Calculated properties

| formula | theory | result |
|---|---|---|
| MoN(11-20) (P6_3mc) on MoO2(10-1) (P2_1/c) | r2SCAN+rVV10 | work of separation 2.74 J/m²; shortest distance across 1.89 Å; contact potential -0.774 eV |
| CdSe(110) (F-43m) on MoO3(100) (Pnma), coincidence cell 2 | r2SCAN+rVV10 | work of separation 0.199 J/m²; shortest distance across 2.69 Å; interface dipole -0.596 eV |